When a nickel substitutional on aluminum (site 1 of 2) in D022 NbAl3 (1 in 27) is calculated with HSE06, the electronic density of states near the Fermi level (within about 0.4 eV) is 0.277 states/eV per atom.

We ran LDA on Y5Si3 in P63/mcm and found that its electronic density of states near the Fermi level (within about 0.4 eV) is 0.681 states/eV per atom.

We ran HSE06 on an aluminum substitutional on nickel (14-fold site) in Ni2Ge in P6_3/mmc, No. 194 (25% Al) and found that its electronic density of states near the Fermi level (within about 0.4 eV) is 0.217 states/eV per atom.

We ran PBEsol on P substituting for C in Zr3CN2 in P-6m2 (1 in 6) and found that its electronic density of states near the Fermi level (within about 0.4 eV) is 0.277 states/eV per atom.